Cs2CuInCl6 (P-3m1)
functional: DFT-PBEsol
formation energy: -1.4 eV/atom

Al3 As2 P1 (#156), biaxially strained by +0.5% in the (11-20) plane
functional: GFN1-xTB (tight binding)
volume: 22 Å³/atom

Pb1 Sn3 Te4 (#221)
functional: DFT-PBE
formation energy: -0.3 eV/atom

ZrOS (P213), +2.25% biaxial strain in the (001) plane, other dimensions held
functional: PW91
hole mass (harmonic mean over directions): 0.662 m_e

Al1 As2 Ga3 P2 (#8), -0.75% uniaxial strain parallel to [001]
functional: DFT-PBE
volume: 22 Å³/atom

Al1 Ga2 In1 Se6 (#146)
functional: optB88-vdW
remark: doubtful: the k-mesh, or the interpolation on it, may be too coarse
density of states within about 0.2 eV of the Fermi level: 0.023 states/eV per atom

Pb1 S1, free-standing 2D crystal
functional: WC
electron affinity: 2.9 eV

ordered In0.5Ga1.5O3 (#146), +1.5% uniaxial strain parallel to [0001]
functional: PET-OMAD-S (machine-learned potential)
energy relative to the unstrained cell: 1.705 meV/atom
uniaxial stress, positive in tension: 3.451 GPa

α-LiBO2, external pressure of 4 GPa
functional: PW91
remark: doubtful
hole mass (harmonic mean over directions): 2.063 m_e

WVS2Se2 (P3m1)
functional: PBE+rVV10L
density of states within about 0.2 eV of the Fermi level: 0.250 states/eV per atom
spin polarisation near the Fermi level: -42.86 %
largest spin moment on one atom: 0.768 μB

Al2 Ga1 N3 (#63)
functional: PET-OMat-S (machine-learned potential)
volume: 10 Å³/atom

ordered MgSe0.5S0.5 (#115)
functional: hybrid DFT (HSE06)
computed band gap: 3.8 eV

Al1 Cd1 Ga1 Te4 (#82)
functional: DFT (r2SCAN)
computed band gap: 1.9 eV

N3 Nb1 Ta1 Ti1 (#187)
functional: revTPSS
volume: 10 Å³/atom

Ga4 S1 Se1 Te2 (#156)
functional: PET-OMAD-S+D3(BJ) (machine-learned potential)
formation energy: -0.4 eV/atom

Be2 Cd3 S1 Se5 Zn1 (#156)
functional: DFT-PBE
hole mass (harmonic mean over directions): 0.337 m_e
shear modulus (Hill average): 20.83 GPa
Young's modulus (Hill average): 55.28 GPa
elastic constant C11: 74.53 GPa
elastic constant C12: 37.50 GPa